First-principles data

ordered Mg0.4Cd0.6Se0.4Te0.6 (space group #119), (100)-oriented surface, 6.7 Å film / DFT-HSE06 / theoretical smallest direct gap: 2.416 eV
AlSb (space group Pa-3), Hg substituting for Al, 1 in 16 / LAK (remark: doubtful: it includes the strain energy of another functional's geometry) / substitution energy: 1.14 eV
Co2Sn3 (space group #194), (0001)-oriented surface, 6.3 Å film / PBEsol+DMFT / largest lasting moment of a d shell in the paramagnet: 0.191 μB / largest instantaneous moment of a d shell: 1.387 μB / mass enhancement of the quasiparticles: 1.380
Sc2Rh5P2 (space group #123), neutral phosphorus-on-rhodium antisite defect (14-fold site), 36-atom cell, from the pure elements / PET-OMat-S (machine-learned potential) / formation energy: -0.12 eV